Computed values

| Crystal | Space group | Functional | Enthalpy of formation [eV atom⁻¹] |
|---|---|---|---|
| Zn4STe3 | Amm2 | r²SCAN | -0.6 |